{"compound": "bare Mo(110) versus amorphous SiO2 with 4.1 F per nm²", "system": "initial uptake of MoCl5 after the inhibitor aniline (100 Pa; a layer with a one-molecule gap in each cell wherever it stays), p_precursor = 10 Pa", "method": "transition-state theory on rev-vdW-DF2//r2SCAN+rVV10 (no better than guessing on published processes)", "remark": "this method missed its lab check on sticking probabilities; first steps on ideal surfaces, not a film's selectivity; one patch of a glass that a learned potential made; the limits are for a further step that takes 1 s or no time; the slab has a lower form; this approach missed its lab check on selectivity; uptake on Mo(110) may be too high", "lower limit of log10 of the uptake rate on Mo(110) over that on fluorinated SiO2 (250 °C)": 11.5, "lower limit of log10 of the uptake rate on Mo(110) over that on fluorinated SiO2 (400 °C)": 10.1, "lower limit of log10 of the uptake rate on Mo(110) over that on fluorinated SiO2 (550 °C)": 9.1, "upper limit of log10 of the uptake rate on Mo(110) over that on fluorinated SiO2 (250 °C)": 15.2, "upper limit of log10 of the uptake rate on Mo(110) over that on fluorinated SiO2 (400 °C)": 15.8, "upper limit of log10 of the uptake rate on Mo(110) over that on fluorinated SiO2 (550 °C)": 16.2}